Computed values

Crystal & Space group & System & Theory & Remark & Result \\
\hline
zirconium titanium niobium nitride Zr2TiNbN4 & P-6m2 & Zr_Nb^{0}, 72-atom simulation cell & r2SCAN+D3(BJ) & - & DOS near E_F (about ±0.4 eV) 0.353 states/eV per atom \\
potassium platinum fluoride KPtF6 & R-3m & Sr_K, 25% Sr-doped & HSE & doubtful: the run may have ended in a false, metastable or unconverged electronic or spin state & DOS near E_F (about ±0.4 eV) 0.669 states/eV per atom \\
Fe-Rh compound FeRh4 & I4/mmm & Co_Fe, 1-in-5 replacement & r²SCAN & not the ground state & DOS near E_F (about ±0.4 eV) 1.153 states/eV per atom; DOS spin polarization near E_F 0.15 %; net spin magnetisation per cell 18.23 μB; maximum local spin moment 3.300 μB \\
Sr-Pt-Cu-Ga compound SrPtCuGa2 & P4/nmm & Zn_Ga (5-fold site), 25% Zn-doped & r²SCAN & - & DOS near E_F (about ±0.4 eV) 0.426 states/eV per atom \\
hafnium tin sulfide HfSnS2 & R-3m & v_S^{0}, 36-atom simulation cell & SG4 & - & DOS near E_F (about ±0.4 eV) 0.468 states/eV per atom \\
Cr2ZnN & Cmcm & - & GGA-PBEsol & - & DOS near E_F (about ±0.4 eV) 0.885 states/eV per atom \\
barium rhodium silver nitride Ba2RhAgN & P4/mmm & P_N, 1-in-6 replacement & GGA-PBEsol & - & DOS near E_F (about ±0.4 eV) 0.409 states/eV per atom \\
ruthenium nickel boride Ru2NiB2 & P4/mbm & Cu_Ru, 1-in-16 replacement & SCAN+rVV10 & - & DOS near E_F (about ±0.4 eV) 0.598 states/eV per atom \\